At the HSE06 with spin-orbit coupling level, sulvanite (Cu₃S₄V) (structure from r2SCAN relaxation) shows a calculated lowest direct bandgap of 2.38 eV.